DFT results

According to r2SCAN, LaGdPd₆ intermetallic in Fm-3m has an enthalpy of formation of -0.84 eV atom⁻¹.
At the PBE level, MgTiNi₂Sb₂ (magnesium titanium nickel antimonide) in P-4m2 shows an enthalpy of formation of -0.55 eV atom⁻¹.
According to r2SCAN+rVV10, CaNi(CN)₂ in P2₁/m has an enthalpy of formation of -0.40 eV atom⁻¹.
At the r2SCAN level, Ni2GaSi3 in P-4m2 shows an enthalpy of formation of -0.38 eV atom⁻¹.